Computed values

Task: estimate the r2SCAN+rVV10 (on a learned potential's structures, which DFT didn't relax again where its forces were small, with any size correction from that potential's own relaxations) result for lithium imide (Li2NH) (space group Pnma) (ion: Li, by: vacancy, directions: 3).
Answer: 3D Li vacancy migration barrier 0.41 eV